Task: estimate the ωB97M-V//r2SCAN+rVV10 with a CCSD(T) cluster correction result for the reaction O-H* + SiMe3(NMe2) → O-SiMe2(NMe2)* + CH4 (first ligand exchange) on α-cristobalite SiO2(101) with 4.9 single silanols per nm² (1.63 nm² cell) (remark: not checked against measurements).
Answer: adsorption energy before reaction (negative if bound) -0.94 eV, reaction energy (from the separated reactants to the separated products) -1.90 eV, reaction energy (from the separated reactants to the adsorbed products, before desorption) -2.02 eV and desorption energy of the gaseous product 0.12 eV

Q: What does HSE06-D3(BJ)//r2SCAN+rVV10 with a CCSD(T) cluster correction give for the etch step (*Ge)(*Si)SiCl2 + HCl(g) → (*Si)SiCl3 + *GeH (HCl breaking the Si-Ge back bond; once the site has reacted with 1 Cl2; Ge in place of one of the site's Si neighbours) on Si(100)(2×1)-Cl, one Cl atop each dimer atom (lateral cell area of 1.18 nm²) (remark: not checked against measurements; includes the strain of a crowded layer)?
A: The adsorption energy before reaction (negative if bound) is -0.14 eV and the reaction energy (from the separated reactants to the product) is -0.93 eV.